Simulation summary

tetragonal RuBe2Si (P4/mmm)
functional: DFT-PBEsol
ΔH_f: -0.33 eV per atom

Cs2PdTe (Cmcm)
functional: DFT-HSE06
ΔH_f: -0.84 eV per atom

rhombohedral TiVO3 (R-3)
functional: r2SCAN+U
ΔH_f: -2.90 eV per atom

tetragonal Re8CuAl5 (P4mm)
functional: DFT-r2SCAN
ΔH_f: -0.27 eV per atom

tetragonal MgGa2GeN4 (I-4)
functional: DFT-r2SCAN
ΔH_f: -0.65 eV per atom

Mo3B4 (Immm)
functional: DFT-PBEsol
ΔH_f: -0.49 eV per atom

orthorhombic Ta3WS8 (Imm2)
functional: vdW-DF-cx
ΔH_f: -1.07 eV per atom

orthorhombic BeSiS3 (Cmc2_1)
functional: HSE06+D3
ΔH_f: -0.80 eV per atom

Ba2YAlO5 (P21/m)
functional: DFT-r2SCAN
ΔH_f: -3.35 eV per atom

cubic TiV2O7 (Pa-3)
functional: r2SCAN+U+rVV10
ΔH_f: -2.57 eV per atom

tetragonal BaGe2P2 (P4_2mc)
functional: r2SCAN+rVV10
ΔH_f: -0.64 eV per atom

monoclinic Cu2NiV2O8 (P2_1/c)
functional: DFT-r2SCAN
ΔH_f: -1.78 eV per atom